At the harmonic transition-state theory on RPBE//rev-vdW-DF2 level, the reaction HCl* → Cl* + H* on Mo(321) precovered with 7.2 Cl per nm² (1.11 nm² cell) (remark: the saddle has no imaginary mode on a rigid slab; the saddle is mainly another motion than the bond's breaking) shows a log10 of the reverse reaction rate per site in s⁻¹ at unit coverages and 300 °C of -0.4.